DFT results

With PBEsol, we obtain for LiNbO3-type magnesium titanate (R3c, no. 161) a total magnetic moment per atom of 0.0 μB/atom.
Calculations on Na2MgGeS4 (I-42m) with r2SCAN yield a total magnetic moment per atom of 0.0 μB/atom.